Calculated properties

At the r2SCAN ΔSCF on r2SCAN+rVV10 geometries level, a C atom (in C4H8O; bonded to H, O and C, and to O of the surface) of reacted butanal (inserted into a surface Si-O bond) on amorphous SiO2 after drying, with 1.4 free OH/nm² and exposed, strained Si centers (coverage 0.69 × 10¹⁴ cm⁻²) (remark: not checked against measurements; one small patch, and a learned potential made the glass; the surface is metastable, as it has a lower form; other products may be lower) shows a core-level C 1s binding-energy shift (relative to C bonded to H, O and C in gaseous butanal) of 0.26 eV, an initial-state part of the C 1s shift (relative to C bonded to H, O and C in gaseous butanal) of 1.54 eV and a final-state (screening) part of the C 1s shift (relative to C bonded to H, O and C in gaseous butanal) of -1.28 eV.